DFT results

## Zr2Tc in Cmcm
r2SCAN meta-GGA results
interband ε2 (0.5 eV): 57
interband ε2 (0.75 eV): 44
interband ε2 (1 eV): 31
interband ε2 (1.25 eV): 27
interband ε2 (1.5 eV): 23
interband ε2 (2 eV): 22

## Y3RhIn3Sn2 in P-62m
r2SCAN meta-GGA results
interband ε2 (3 eV): 20
interband ε2 (5 eV): 8.0